| Formula | Space group | Method | Remark | E_mix (ref. InSnBi and InSnSb, both F-43m) [meV per atom] |
|---|---|---|---|---|
| BiIn4Sb3Sn4 | P-43m | hybrid DFT (HSE06) | doubtful: the cell and its end members may not have kept one structure | -0.229 |
| BiIn2SbSn2 | P-4m2 | SOGGA | doubtful: the cell and its end members may not have kept one structure | -0.587 |